We ran rev-vdW-DF2 on MoO2 (Fd-3m, #227) and found that its formation energy is -1.7 eV per atom. As measured, MoO2 (P21/c) has a formation enthalpy of -139.5 kcal/mol (298 K).

We ran LDA on Ge2Au2Te5 (P-3m1) (remark: doubtful: it includes the strain energy of another functional's geometry) and found that its formation energy is -0.1 eV per atom.